First-principles data

| crystal | case | functional | remark | electromechanical coupling kt² [%] |
|---|---|---|---|---|
| wurtzite AlN with Ca on 4.17% of the cation sites and Ge on 4.17% of the cation sites | stress-free, one quasi-random Al44Ca2Ge2N48 cell | LDA | the same calculation in r2SCAN+rVV10 missed its lab check | 7.9 |
| Gd-doped wurtzite AlN with Gd on 33.3% of cation sites | (0001) film at 0% biaxial strain, one quasi-random Al32Gd16N48 cell | GGA-PBEsol | the same calculation in r2SCAN+rVV10 missed its lab check | 11.7 |
| wurtzite BeO with Mg on 8.33% of the cation sites | stress-free, one quasi-random Be44Mg4O48 cell | LDA | not checked against measurements | 2.5 |
| Mg-Zr co-doped wurtzite AlN with 16.7% Mg and 16.7% Zr on the cation sites | stress-free, one quasi-random Al32Mg8Zr8N48 cell | GGA-PBEsol | the same calculation in r2SCAN+rVV10 missed its lab check | 19.7 |
| Zn-Hf co-doped wurtzite Al0.75Sc0.25N with 4.17% Zn and 4.17% Hf on the cation sites | stress-free, one quasi-random Al32Sc12Hf2Zn2N48 cell | GGA-PBEsol | the same calculation in r2SCAN+rVV10 missed its lab check | 19.8 |
| Sc-doped wurtzite AlN with Sc on 29.2% of cation sites | stress-free, one quasi-random Al34Sc14N48 cell | HSE | the same calculation in r2SCAN+rVV10 missed its lab check | 17.9 |
| wurtzite Al0.67Sc0.33N with Mg on 6.25% of the cation sites and compensating vacancies on 2.08% of the N sites | stress-free, one quasi-random Al29Sc16Mg3N47 cell | LDA | the same calculation in r2SCAN+rVV10 missed its lab check | 31.5 |
| Mg-Hf co-doped wurtzite AlN with 16.7% Mg and 16.7% Hf on the cation sites | (0001) film at +3% biaxial strain, one quasi-random Al32Mg8Hf8N48 cell | LDA | the same calculation in r2SCAN+rVV10 missed its lab check | 45.0 |